Calculations on SrNi4Ge4 (I4/m) with r²SCAN yield a nearest neighbours (Ni–Ge) of 2.33 Å and a nearest neighbours (Sr–Ni) of 3.10 Å.